Computed values

At the DFT-PBEsol level, the band of the Ti-O stretch of O bonded to Hf and Ti (one mode per cell) at the reacting site after the step Hf-O-H* + Ti(OMe)4 → Hf-O-Ti(OMe)3* + MeOH (earlier: HfCl4 binds at O-H and loses Cl as HCl, then H2O replaces the grafted group's Cl with OH, releasing HCl (three times)) on α-cristobalite SiO2(101) surface with 4.9 single silanol groups per nm² (1.6 nm² supercell) (remark: the product may have lower forms) shows a mean bond distance of the stretching bonds of 1.788 Å.
At the rev-vdW-DF2 level, the band of the Si-N stretch of NH2 bonded to Hf and Si (one mode per cell) at the reacting site after the step N-H* + Hf(NMe2)4 → N-Hf(NMe2)3* + HNMe2 on β-Si3N4(0001) with 6.0 NH2 and 6.0 NH per nm² (1.5 nm² cell) (remark: the product may have lower forms) shows a mean bond distance of the stretching bonds of 1.773 Å.
According to rev-vdW-DF2, the band of the Ga-O stretch of OH bonded to Ga (the lower in wavenumber of 2 such; one mode per cell) at the reacting site before the step O-ZrCl3* + H2O → O-ZrCl2(OH)* + HCl (earlier: ZrCl4 binds at O-H and loses Cl as HCl) on a-InGaZnO4 surface at a coverage of 6.9 OH/nm² (1.2 nm² supercell) (remark: one small patch, and a learned potential made the glass; other bonds also changed, which the equation doesn't show) has a mean bond distance of the stretching bonds of 1.830 Å.
At the r2SCAN+rVV10 level, the band of the C-H stretch of CH bonded to two C and Ru (4 modes per cell) at the reacting site before the step C5H5* → C5H4* + H* (earlier: Cp is adsorbed alone) on adsorbate-free Ru(0001) (1.0 nm² supercell) shows a mean bond distance of the stretching bonds of 1.085 Å and an axial component of the bond's Cartesian interatomic force constant of 32.6 eV/Å².
According to r2SCAN+rVV10, the band of the Mo-O stretch of O bonded to Mo and Si (mixed with the Si-O stretch of O bonded to Mo and Si; bend of OH bonded to Si; one mode per cell) at the reacting site after the step O-H* + MoO2Cl2 → O-MoO2Cl* + HCl on Si(111)–OH at 100% coverage of the Si atop sites (1.2 nm² supercell) (remark: an idealized termination; the product may have lower forms) has a mean bond distance of the stretching bonds of 1.817 Å, an axial component of the bond's Cartesian interatomic force constant of 27.1 eV/Å² and a share of the assigned vibration in the band of 34 %.
At the rev-vdW-DF2 level, the band of the symmetric Mo-N stretch of NH bonded to three Mo (one mode per cell) at the reacting site after the step NH2* → NH* + H* (earlier: NH2 is adsorbed alone) on adsorbate-free Mo(110) (1.1 nm² supercell) (remark: the product may have lower forms) shows a mean bond distance of the stretching bonds of 2.104 Å.
At the r2SCAN+rVV10 level, the band of the O-H stretch of weakly hydrogen-bonded OH bonded to Hf and two La (one mode per cell) at the reacting site after the step O-H* + O-HfCl3* → (O)2HfCl2* + HCl (earlier: HfCl4 binds at O-H and loses Cl as HCl) on hydroxylated (0001) surface of hexagonal La2O3 with 10.0 OH groups per square nanometer (1.2 nm² supercell) (remark: one of several forms of this termination; the product may have lower forms) shows a mean bond distance of the stretching bonds of 0.968 Å, an axial component of the bond's Cartesian interatomic force constant of 46.9 eV/Å² and a H···O hydrogen bond distance of 2.29 Å.